Simulation summary

the reaction Ru(PF2)2(PF3)* → Ru(PF2)(PF3)* + PF2* on Ru(0001) / RPBE//rev-vdW-DF2 (remark: this method puts whole depositions too far uphill; a ligand is bound by another atom than usual) / ΔE_rxn (species adsorbed separately): 0.12 eV
SiH2F(ads) → SiHF(ads) + H(ads) on the Mo(321) surface / RPBE//rev-vdW-DF2 (remark: not checked against measurements) / ΔE_rxn (species adsorbed separately): -0.39 eV